Calculated properties

At the r2SCAN+rVV10 level, a Pca2_1 ZrO2 (011) slab in vacuum (12 cation layers) (c-axis polarization, 38 Å² cell, 3 H2O added to each surface, 1 H⁺ relocated from the positively poled to the negatively poled surface) (remark: not checked against measurements) shows a change from the bulk in the spacing between cation layers 1 and 2 (counted from the polarization's positive face) of -6.8 %, a change from the bulk in the spacing between cation layers 2 and 3 (counted from the polarization's positive face) of 3.1 %, a change from the bulk in the spacing between cation layers 3 and 4 (counted from the polarization's positive face) of -1.0 %, a change from the bulk in the spacing between cation layers 4 and 5 (counted from the polarization's positive face) of 0.3 %, a change from the bulk in the spacing between cation layers 5 and 6 (counted from the polarization's positive face) of -0.3 % and a change from the bulk in the spacing between cation layers 6 and 7 (counted from the polarization's positive face) of 0.1 %.